Calculated properties

Within r2SCAN ΔSCF, an O atom (of a hydroxyl; neighbours Zn at 1.97 Å (which has 4 O), In at 2.19 Å (5 O), In at 2.43 Å (4 O); H at 0.981 Å; 0.98 Å from the defect) at interstitial H (charge -1; as a hydroxyl; nearest metals Zn at 2.4 Å, In at 2.5 Å, In at 2.5 Å, In at 2.6 Å and Ga at 2.9 Å) in reduced-density amorphous InGaZnO4 (ρ = 5.53 g cm⁻³) (remark: a learned potential made the glass; it may ionize in a larger cell; metals trap two of the electrons, and in HSE06 such forms are almost never as stable as charge +1; without the cell's charged background, about 0.2 eV higher per unit of positive charge) is found to have a core-electron binding energy shift ΔCEBE of O 1s from the O mean in the defect-free film of 1.38 eV.